DFT results

## RbKNaRhH6 [P3m1]
r2SCAN results
ρ: 2.484 g/cm3
average nearest-neighbor distance: 1.961 angstrom
cell length a: 5.944 angstrom
unit-cell parameter c: 5.604 angstrom
mean separation ⟨d⟩ between potassium and its 9 closest neighbors: 2.899 angstrom
mean separation ⟨d⟩ between rubidium and its 9 closest neighbors: 2.962 angstrom